formula, symmetry, case, method, result
lanthanum gallium oxide (La3GaO6), Cmc2_1, (110) facet, r²SCAN, E_ads of H2O (r2SCAN) -1.18 eV
Th-Co-Ni compound ThCo2Ni3, Cmmm, (010) facet, r²SCAN, E_ads of H2O (r2SCAN) -0.87 eV
GaAl3As4, I-42m, (102) surface, r²SCAN, E_ads of H2O (r2SCAN) -1.33 eV
LaMgCu2, P63/mmc, (0001) surface, r²SCAN, E_ads of H2O (r2SCAN) -0.65 eV; E_ads of NH3 (r2SCAN) -0.74 eV; r2SCAN adsorption energy difference (H2O minus NH3) 0.094 eV
vanadium copper antimonide (V2Cu3Sb4), P6_3/mmc, (11-20) facet, r²SCAN, E_ads of H2O (r2SCAN) -0.85 eV; E_ads of NH3 (r2SCAN) -1.25 eV; r2SCAN adsorption energy difference (H2O minus NH3) 0.393 eV
Mn-Co-Sn compound MnCo2Sn3, Cmmm, (001) facet, r²SCAN, E_ads of H2O (r2SCAN) -0.51 eV; E_ads of NH3 (r2SCAN) -0.78 eV; r2SCAN adsorption energy difference (H2O minus NH3) 0.269 eV
Ni5O6, C2/m, (10-1) surface, r²SCAN, E_ads of H2O (r2SCAN) -0.75 eV; E_ads of NH3 (r2SCAN) -1.08 eV; r2SCAN adsorption energy difference (H2O minus NH3) 0.333 eV
strontium ruthenium boride (SrRuB), P4/nmm, (001) facet, r²SCAN, E_ads of H2O (r2SCAN) -0.90 eV; E_ads of NH3 (r2SCAN) -0.68 eV; r2SCAN adsorption energy difference (H2O minus NH3) -0.219 eV
α-MoSi2, I4/mmm, (110) surface, r²SCAN, E_ads of H2O (r2SCAN) -0.66 eV; E_ads of NH3 (r2SCAN) -1.06 eV; r2SCAN adsorption energy difference (H2O minus NH3) 0.398 eV
G-phase Zr6Ni16Si7, -, (110) facet, r²SCAN, E_ads of H2O (r2SCAN) -1.15 eV; E_ads of NH3 (r2SCAN) -1.38 eV; r2SCAN adsorption energy difference (H2O minus NH3) 0.236 eV
magnesium zinc sulfide (MgZn2S3), Cmc2_1, (010) facet, r²SCAN, E_ads of H2O (r2SCAN) -1.29 eV
ThCu2Ge2, I4/mmm, (103) surface, r²SCAN, E_ads of H2O (r2SCAN) -0.82 eV; E_ads of NH3 (r2SCAN) -1.05 eV; r2SCAN adsorption energy difference (H2O minus NH3) 0.229 eV